Simulation summary

- O(2×1)/Mo(110) with threefold-hollow adsorption at θ_O = 0.5, surface Mo atom (bonded to O and 10 Mo, and to 2 C of the adsorbate; 0.9 Å below the adsorbate-free surface's top heavy atom) beside intact adsorbed RuCpEt(CO)2, at a coverage of 0.89/nm²: r2SCAN ΔSCF on r2SCAN+rVV10 geometries (remark: its lab check passed, but had no case like this) core-level Mo 3d5/2 binding energy (from the Fermi level, calibrated to one measured line) 228.29 eV, core-level Mo 3d5/2 binding-energy shift (relative to the substrate's own line) 0.39 eV, initial-state part of the Mo 3d5/2 shift (relative to the substrate's own line) 0.55 eV, final-state (screening) part of the Mo 3d5/2 shift (relative to the substrate's own line) -0.16 eV